Simulation summary

1. Fd-3m LaNi2(111) on F-43m InSb(110), fit 2: r2SCAN+rVV10 closest atomic contact across the interface 2.46 Å, potential step due to the interface dipole -1.25 eV
2. orthorhombic Co₂Si (101)/hexagonal SrCuAs (112̄0) stack: r2SCAN+rVV10 closest atomic contact across the interface 2.26 Å, potential step due to the interface dipole 1.73 eV
3. Pnma TiSi(001) on P21/c Ba2Bi2O5(100): r2SCAN+rVV10 closest atomic contact across the interface 1.78 Å, potential step due to the interface dipole 0.688 eV
4. tetragonal TiSb₂ (101)/rhombohedral RbLaS₂ (101̄4) stack: r2SCAN+rVV10 closest atomic contact across the interface 2.50 Å, potential step due to the interface dipole 1.78 eV
5. fcc Ag (100)/rhombohedral TlErS₂ (0001) stack, coincidence cell 2: r2SCAN+rVV10 closest atomic contact across the interface 2.83 Å, potential step due to the interface dipole 0.795 eV
6. tetragonal MoO₂ (100)/rhombohedral CdCN₂ (011̄2) stack, coincidence cell 2: r2SCAN+rVV10 closest atomic contact across the interface 2.09 Å, potential step due to the interface dipole 1.29 eV
7. rhombohedral Ni₃S₂ (101̄1)/monoclinic La₂Si₂O₇ (001) stack: r2SCAN+rVV10 closest atomic contact across the interface 1.91 Å, potential step due to the interface dipole 0.423 eV
8. tetragonal NbAs (103)/γ-Sr₂GeSe₄ (010) stack: r2SCAN+rVV10 closest atomic contact across the interface 2.68 Å, potential step due to the interface dipole 1.15 eV
9. α-SrTa₂O₆ (100)/rhombohedral BiAlO₃ (112̄0) stack: r2SCAN+rVV10 closest atomic contact across the interface 1.86 Å
10. hexagonal Co (0001)/cubic LaP (100) stack: r2SCAN+rVV10 closest atomic contact across the interface 2.30 Å, potential step due to the interface dipole 1.46 eV
11. trigonal ZrTe₂ (0001)/trigonal CaZn₂P₂ (0001) stack: r2SCAN+rVV10 closest atomic contact across the interface 2.79 Å, potential step due to the interface dipole 0.216 eV
12. cubic RhSi (110)/hexagonal CdS (112̄0) stack: r2SCAN+rVV10 closest atomic contact across the interface 2.15 Å, potential step due to the interface dipole 0.443 eV